First-principles data

Compound, Case, Method, Remark, A_iso(¹⁷⁷Hf) [MHz], Dipolar ¹⁷⁷Hf hyperfine coupling constant T (A∥ = a_iso + 2T) [MHz]
m-hafnium dioxide, "complex formed by Sc substituting for Hf and La substituting for Hf, charge -1, spin 1/2, about C1 symmetry, nucleus: Hf with 7 O at 2.01 to 2.32 Å, 2.07 Å from the atom with the most spin", HSE06, this charge is never the stable one; the isotropic part lacks core polarization, -23.9, -0.82